DFT results

Crystal  Symmetry  Case  Theory  Remark  Result
CdZn2Se3 (cadmium zinc selenide)  P3m1  at a pressure of 3 GPa  SCAN+rVV10  -  mean atomic volume 23 Å³/atom
AgCuGa2Se4 (silver copper gallium selenide)  I-4  at a pressure of 4 GPa  r2SCAN  -  lattice parameter along the a axis 5.682 Å; lattice constant c 10.93 Å; ρ_calc 5.896 g/cc; average nearest-neighbor distance 2.407 Å; average nearest-neighbor distance at the 4-coordinate Ga site 2.393 Å
CuGaS2 (copper gallium disulfide)  Cc  -  LDA  -  heat of formation -0.7 eV per atom
Zr2Cr3Ir  R-3m  on the lattice of Zr2V3Ir  r2SCAN  -  computed VBM–CBM gap 0.0 eV
ordered Mg0.5Cd0.5Se  R3m  uniaxial strain ∥ [0001]: -3.6%  HSE06  -  average transverse strain 1.045 %
Zr4InO2S  P-6m2  -  SevenNet-0 (machine-learned potential)  -  wavenumber of the lowest-lying optical phonon at the Brillouin zone centre (negative if imaginary) 49.52 cm⁻¹
Mg3Ga3Si2TaO14  P321  -  PBEsol  -  heat of formation -2.5 eV per atom
AgMn2GaTe4 (silver manganese gallium telluride)  I-42m  in the AgZn2GaTe4 lattice  PBEsol  without LO-TO splitting  highest phonon wavenumber at q = 0 (without LO–TO splitting) 210 cm⁻¹
ordered Al0.5In0.5GaS2Se  P1  -  r2SCAN  -  mean atomic volume 24 Å³/atom
CaMnSi2O6  R-3  uniaxially strained by -3% along [11-20], zero transverse strain  r²SCAN+rVV10  -  maximum local spin moment 4.387 μB; total energy per atom referenced to zero strain 7.309 meV/atom; axial stress under uniaxial loading (tensile positive) -6.389 GPa
ordered CdS0.8Te0.2  R3m  -  r²SCAN+D4  doubtful: it includes the strain energy of another functional's geometry  heat of formation -0.7 eV per atom
W-Cr compound WCr2  Fd-3m  -  r2SCAN  -  wavenumber of the lowest-lying optical phonon at the Brillouin zone centre (negative if imaginary) 97.37 cm⁻¹
TaTiNb4Si4 (tantalum titanium niobium silicide)  P4/m  -  HSE06  -  mean atomic volume 15 Å³/atom
ordered Ta0.5Nb0.5SiC2  P3m1  (10-10) in-plane biaxial strain of -4.5%  PET-OMat-S (machine-learned potential)  without LO-TO splitting  highest phonon wavenumber at q = 0 (without LO–TO splitting) 796 cm⁻¹
Mg-Rh-Cu compound Mg4RhCu  P4/mmm  -  LDA  -  heat of formation -0.2 eV per atom
ordered Ga0.5Al0.5BAs2  Pm  -  PET-OMat-S (machine-learned potential)  -  arithmetic mean of the Voigt and Reuss shear moduli 55.45 GPa; isotropic Young's modulus in the Voigt–Reuss–Hill (VRH) scheme 136.1 GPa; highest Γ-point phonon frequency of the simulation cell 625.3 cm⁻¹; isotropic Poisson ratio (VRH) 0.227; empirically estimated Vickers hardness 8.373 GPa; isotropic aggregate V_P 5.820 km/s
Ta-Cu-Au compound Ta4CuAu2  Cmmm  in the Ta4CuNi2 lattice  HSE06  -  computed VBM–CBM gap 0.0 eV
Ca2AlTaO6 (calcium aluminum tantalum oxide)  R-3  -  vdW-DF3-opt2  -  mean atomic volume 11 Å³/atom
YMoN3 (yttrium molybdenum nitride)  Ama2  (010) in-plane biaxial strain of +1.5%  MN15  -  computed VBM–CBM gap 3.7 eV
Zr-Sn compound Zr2Sn  P4/nmm  -  HSE06  -  density of electronic states g(E) within roughly 0.4 eV on either side of the Fermi level 0.645 states/eV per atom
Sr-Y-Al compound SrYAl2  Amm2  in the SrCaAl2 lattice  WC  -  density of electronic states g(E) within roughly 0.2 eV on either side of the Fermi level 0.718 states/eV per atom; average Fermi velocity 3.263 10⁵ m/s
In3AlNSb3  Amm2  -  LDA  -  mean atomic volume 27 Å³/atom
AlAsO4 (aluminium arsenate)  P3121  (0001) in-plane biaxial strain of +1.5%  PET-OMat-S (machine-learned potential)  without LO-TO splitting  highest phonon wavenumber at q = 0 (without LO–TO splitting) 987 cm⁻¹
Ti6NbV2Zn3  Cmmm  -  SevenNet-l3i5 (machine-learned potential)  -  arithmetic mean of the Voigt and Reuss shear moduli 29.04 GPa; isotropic Young's modulus in the Voigt–Reuss–Hill (VRH) scheme 80.85 GPa; highest Γ-point phonon frequency of the simulation cell 224.8 cm⁻¹; ΔE_mix vs. P4/mmm Ti2VZn and P4/mmm Ti2NbZn 21.99 meV/atom; isotropic Poisson ratio (VRH) 0.392; isotropic aggregate V_P 5.252 km/s